First-principles data

PET-OMat-S (machine-learned potential) predicts that hexagonal IrRu₅ (101̄0) [P6̄2m, #189] (12.1 Å film) has a surface energy of 3.27 J m⁻².
optB88-vdW gives tetragonal ZrPdAs₂ (100) [P4/nmm, #129] (9.7 Å film) (remark: doubtful: it includes the strain energy of another functional's geometry) a surface energy of 1.33 J m⁻².